DFT results

1. trigonal Cd₃SSe₂ (space group P3m1), (01-14) facet: r2SCAN+rVV10 surface energy γ 0.5 J/m2
2. monoclinic B₄Ga₈O₁₈ (space group Cm), (20-1) facet: r2SCAN (remark: may be polar) surface energy γ 0.8 J/m2
3. Nd11Cu4In9 (space group Cmmm), (110) surface: r2SCAN surface energy γ 1.0 J/m2
4. hexagonal trilithium phosphide (space group P6₃/mmc), (0001) facet: r2SCAN surface energy γ 0.5 J/m2
5. PtCrSbO6 (space group P42nm), (100) surface: r2SCAN+U surface energy γ 1.7 J/m2
6. arsenopyrite-type RuSbTe (space group P2₁/c), (001) facet: r2SCAN surface energy γ 0.9 J/m2
7. hexagonal InMgSc (space group P-62m), (30-31) facet: r2SCAN surface energy γ 1.2 J/m2
8. orthorhombic GeS₂Tl (space group Pnma), (001) facet: r2SCAN+rVV10 surface energy γ 0.2 J/m2
9. Cr23C6-type Fe23B6 (space group Fm-3m), (111) surface: r2SCAN surface energy γ 2.4 J/m2
10. rhombohedral Al₂BaO₇Sb₂ (space group R32), (10-14) facet: r2SCAN (remark: perhaps lowered by a distortion) surface energy γ 0.9 J/m2
11. rhombohedral SSc₂Te (space group R3m), (01-12) facet: r2SCAN surface energy γ 0.8 J/m2
12. cubic TaTc (space group Pm-3m), (211) facet: r2SCAN surface energy γ 3.4 J/m2
13. Ni2In-type rubidium sulphide, (11-22) facet: r2SCAN surface energy γ 0.2 J/m2
14. monoclinic Se₆Sn₅ (space group C2/m), (10-1) facet: r2SCAN surface energy γ 0.2 J/m2
15. C6N4 (space group P21/c), (100) surface: r2SCAN+D4 surface energy γ 0.1 J/m2
16. Ba2MgMoO6 (space group Fm-3m), (210) surface: r2SCAN surface energy γ 1.2 J/m2
17. FeInF6 (space group R-3), (01-12) surface: r2SCAN+U surface energy γ 0.7 J/m2
18. monoclinic AsPSnZn (space group Cc), (22-3) facet: r2SCAN+rVV10 surface energy γ 0.9 J/m2
19. tetragonal Al₂GeTe (space group I-42d), (102) facet: r2SCAN+rVV10 surface energy γ 0.8 J/m2
20. triclinic copper(II) metavanadate (space group P-1), (011) facet: r2SCAN surface energy γ 0.5 J/m2
21. Cd3Te2S (space group P3m1), (01-14) surface: r2SCAN+rVV10 surface energy γ 0.4 J/m2
22. hexagonal Ge₃LaV (space group P6₃/mmc), (30-31) facet: PBEsol surface energy γ 1.4 J/m2
23. tetragonal Mn₂Pd₃ (space group I4/mmm), (105) facet: r2SCAN surface energy γ 1.6 J/m2
24. LT-dimagnesium nickel tetrahydride, (20-1) facet, no spin: r2SCAN surface energy γ 0.8 J/m2